With r²SCAN, we obtain for a (001)-oriented tetragonal PbZrDy surface (P4/nmm, #129) a vacuum work function of 3.05 eV. With r²SCAN, we obtain for orthorhombic tin dioxide (Pbca, #61) a rigidity modulus of 80 GPa and a Young modulus of 210 GPa. Experiment gives SnO2 (P42/mnm) a Young's modulus of 263 GPa (298 K). Experiment gives SnO2 (rutile, P42/mnm) a shear modulus of 101.67 GPa (298 K, Hill average from single-crystal constants, ultrasonic pulse). With r2SCAN+rVV10, we obtain for a (101)-oriented monoclinic In$_{4}$CaSrSb$_{2}$As$_{2}$ surface (P2$_{1}$/m, #11) (remark: may be polar) an E$_{surf}$ of 0.76 J/m^2. With strained cells' stresses (r2SCAN), we obtain for monoclinic Al$_{2}$Ga$_{2}$Au$_{3}$CuTe$_{8}$ (P2, #3) a longitudinal modulus used as AMSET input of 84 GPa.